First-principles data

KCr5Se8 in C2/m, neutral Se vacancy (site 3 of 4), 28-atom cell | DFT-r2SCAN | average displacement of first-nearest-neighbor atoms away from the defect site: 0.140 Å | maximum host-atom displacement: 0.304 Å
Al5GaP5As in P3m1, no. 156, neutral phosphorus on the arsenic site (P(As)), 48-atom supercell | DFT-r2SCAN | average displacement of first-nearest-neighbor atoms away from the defect site: -0.053 Å | maximum host-atom displacement: 0.063 Å
Ga2Mg3Si3N8 in P-4, no. 81, neutral missing magnesium atom (V(Mg)) (site 2 of 2), 32-atom supercell | DFT-r2SCAN | average displacement of first-nearest-neighbor atoms away from the defect site: 0.218 Å | maximum host-atom displacement: 0.221 Å
InNi4Ca2Si3 in P-4m2, no. 115, neutral silicon on the nickel site (Si(Ni)) (site 3 of 3), 30-atom supercell | DFT-r2SCAN | average displacement of first-nearest-neighbor atoms away from the defect site: 0.087 Å | maximum host-atom displacement: 0.184 Å
Cu7Ag in P2/m, no. 10, neutral missing silver atom (V(Ag)), 32-atom supercell | DFT-r2SCAN | average displacement of first-nearest-neighbor atoms away from the defect site: -0.060 Å | maximum host-atom displacement: 0.156 Å
ZrSi2-type HfGe2, neutral missing germanium atom (V(Ge)) (8-fold site), 30-atom supercell | DFT-PBEsol | average displacement of first-nearest-neighbor atoms away from the defect site: -0.065 Å | maximum host-atom displacement: 0.194 Å
Hg3Cd4Se3Te4 in Cm, no. 8, neutral missing tellurium atom (V(Te)) (site 3 of 4), 42-atom supercell | DFT-r2SCAN | average displacement of first-nearest-neighbor atoms away from the defect site: -0.163 Å | maximum host-atom displacement: 1.988 Å
Y6As2Sb3Bi in P-1, no. 2, neutral bismuth on the antimony site (Bi(Sb)) (site 1 of 2), 36-atom supercell | DFT-r2SCAN | average displacement of first-nearest-neighbor atoms away from the defect site: 0.027 Å | maximum host-atom displacement: 0.030 Å
GaCu2AuTe4 in I-42m, no. 121, neutral missing tellurium atom (V(Te)), 32-atom supercell | DFT-r2SCAN | average displacement of first-nearest-neighbor atoms away from the defect site: 0.754 Å | maximum host-atom displacement: 0.853 Å
RhLaSiN in P4/nmm, no. 129, neutral lanthanum on the rhodium site (La(Rh)), 32-atom supercell | DFT-r2SCAN | average displacement of first-nearest-neighbor atoms away from the defect site: 0.343 Å | maximum host-atom displacement: 0.563 Å
MoWTa2P4 in P-6m2, no. 187, neutral missing tantalum atom (V(Ta)), 32-atom supercell | DFT-r2SCAN | average displacement of first-nearest-neighbor atoms away from the defect site: -0.036 Å | maximum host-atom displacement: 0.056 Å
CrCdTlCl6 in P312, no. 149, neutral cadmium on the chlorine site (Cd(Cl)), 27-atom supercell | DFT-r2SCAN | average displacement of first-nearest-neighbor atoms away from the defect site: 0.013 Å | maximum host-atom displacement: 0.590 Å
Bi2InTe4 in R-3m, no. 166, neutral tellurium on the indium site (Te(In)), 28-atom supercell | r2SCAN+D3(BJ) | average displacement of first-nearest-neighbor atoms away from the defect site: 0.059 Å | maximum host-atom displacement: 0.316 Å
Y4O in Pm-3m, no. 221, neutral missing yttrium atom (V(Y)) (14-fold site), 35-atom supercell | DFT-r2SCAN | average displacement of first-nearest-neighbor atoms away from the defect site: 0.483 Å | maximum host-atom displacement: 0.663 Å
Rh2Pt2Ca3Ge4 in Immm, no. 71, neutral platinum on the rhodium site (Pt(Rh)), 33-atom supercell | DFT-r2SCAN | average displacement of first-nearest-neighbor atoms away from the defect site: 0.056 Å | maximum host-atom displacement: 0.059 Å
PdRhLa2Ge4 in Pm, no. 6, neutral missing germanium atom (V(Ge)) (site 2 of 4), 32-atom supercell | DFT-r2SCAN | average displacement of first-nearest-neighbor atoms away from the defect site: 0.029 Å | maximum host-atom displacement: 0.135 Å